Simulation summary

the gas-phase reaction Li(MeCp) → Li + MeCp was studied in PBE0-D3(BJ) (remark: not checked against measurements), where its bond dissociation enthalpy at 298 K equals 329.9 kJ mol⁻¹ and its reaction entropy at 298 K and 1 bar equals 138 J/(mol K).

cubic GaAs (gallium(III) arsenide) (F-43m, cubic) (shear plane (111), shear direction [11-2], isotropic tension held at 2 GPa, remaining stresses relaxed, with the hydrostatically expanded crystal as the stress and strain reference) was studied in HSE06 on r2SCAN geometries (remark: not checked against measurements; a rough estimate, from a coarse k-mesh; another distortion may set in much earlier), where its estimated ideal shear strength (ISS) at the peak strain from r2SCAN equals 6.71 GPa.

An Ir_{Ge} center in germanium-I (total magnetic moment 0 μB for q = +1 and 1 μB for q = 0) was studied in DD-r2SCAN, where its ε(+/0) − Ev equals 0.28 eV and its Ec − ε(+/0) equals 0.42 eV.

Within r2SCAN, the recoil ejection of Ge from the surface of pristine (100)-oriented Si0.5Ge0.5 surface with p(2×2)-ordered asymmetric dimers (kick along the outward normal to the Ge atom, which has 2 Ge-Ge and 1 Ge-Si bonds to the surface and is outermost, 1.22 nm² cell at 0 K) (remark: not checked against measurements) is found to have a neutral Ge removal energy at frozen geometry of 5.47 eV.

Within LAK on r2SCAN geometries, a Ga atom (bonded to 5 O; to 6 O without the defect; 2.40 Å from the defect) at an O vacancy holding one H (charge -1; as H on metal; the missing O was bonded to 1 In and 3 Ga; nearest metals In at 2.0 Å, Ga at 2.1 Å, Ga at 2.2 Å, Ga at 2.4 Å and Ga at 3.2 Å) in amorphous oxide of In and Ga in the atomic ratio 1:2 (remark: such values missed their lab check; a learned potential made the glass; metals trap two of the electrons, and in HSE06 such forms are almost never as stable as charge +1) is found to have a C_Q(⁷¹Ga) of -26.4 MHz.

polar orthorhombic (Pca21) ZrO2 with Ba on 3.12% of the cation sites and compensating vacancies on 1.56% of the O sites ((111) layer under equibiaxial strain of +3%, one Zr31BaO63 special quasi-random cell, domain-wall-free switching with interchange of spacer and polar sublayers) was studied in r2SCAN+rVV10 (remark: the band's highest image may be no saddle), where its average volume per cation in the transition-state structure equals 35.10 Å³ and its calculated band gap (at the transition state) equals 4.25 eV.

Within r2SCAN, C diffusion along the Σ5 (310)[001] symmetric tilt grain boundary in fcc Ag (remark: this method missed its lab check) is found to have an Em of interstitial C along [001] of 0.47 eV and an Em of interstitial C along [1-30] of 0.79 eV.

The In_{Si}–Ga_{Si} pair in silicon-I (charge -1, spin 1/2, about C3v symmetry, nucleus: Si with 4 Si at 2.35 to 2.36 Å, 3.65 Å from the atom with the most spin, mean of 3 alike) was studied in HSE06 (remark: the isotropic part lacks core polarization), where its isotropic HFCC of ²⁹Si equals -24.5 MHz and its b(²⁹Si) (A∥ = a + 2b) equals -3.86 MHz.